Simulation summary

Crystal	Symmetry	System	Method	Remark	Result
Zn5HgSe3Te3	P3m1	neutral interstitial Te, 36-atom supercell, elemental reference states	BLYP	doubtful: it includes the strain energy of another functional's geometry	energy of formation 3.31 eV
HgCd3Te4	Amm2	substitutional As impurity at the Te site (next to 4 Cd), 1 in every 16 substituted	r2SCAN	doubtful	substitution energy E_sub 1.50 eV
FeMg3O4	Pm-3m	-	PBEsol+DMFT	-	max. long-lived d moment (PM state) 3.830 μ_B; largest instantaneous d-shell magnetic moment 3.851 μ_B
WMnO4	Cmcm	neutral interstitial W, simulation box of 36 atoms	HSE06	not the ground state	calculated largest energy gap near the Fermi level 1.775 eV; calculated HOMO-LUMO energy gap ΔEHL 1.775 eV; total spin magnetic moment of the cell 30 μ_B; max. atomic spin moment ms 4.391 μ_B
RbCs3F8	Immm	-	BEEF-vdW	-	density of states N(E) averaged over approximately EF ± 0.4 eV 0.664 states/eV per atom
Co2CrTi	P4/mmm	-	r2SCAN	doubtful	density of states N(E) averaged over approximately EF ± 0.4 eV 0.419 states/eV per atom; electron spin polarization in an energy window around EF 64.80 %; max. atomic spin moment ms 2.454 μ_B
Ti7AgZn6O21	P1	close dopant pair	r²SCANh	doubtful: it includes the strain energy of another functional's geometry	pair binding energy (negative = bound) -0.540 eV
TiW2Si2C5	R3m	substitutional In impurity at the Si site (site 2 of 2), 1 in every 8 substituted	rev-vdW-DF2	-	density of states N(E) averaged over approximately EF ± 0.4 eV 0.388 states/eV per atom
SrNiSn2Pb	Imm2	-	r2SCAN	-	density of states N(E) averaged over approximately EF ± 0.4 eV 0.360 states/eV per atom; alloy formation enthalpy from the I4mm parent compounds SrNiPb3 and SrNiSn3 9.655 meV atom⁻¹
Zn3Hg2S5	Imm2	-	r²SCAN+SOC	doubtful: it includes the strain energy of another functional's geometry	formation energy per atom -0.68 eV per atom
Ga5Zr3	Cmcm	substitutional Na impurity at the Zr site (9-fold site), 1 in every 12 substituted	r²SCAN+SOC	doubtful: it includes the strain energy of another functional's geometry	substitution energy E_sub 2.36 eV
GeSi5(001) slab	P2/c	film thickness: 16.4 Å, termination: H	SG4	doubtful: the cell's symmetry or starting geometry may have kept it from a lower structure	conduction band minimum below the vacuum level 3.98 eV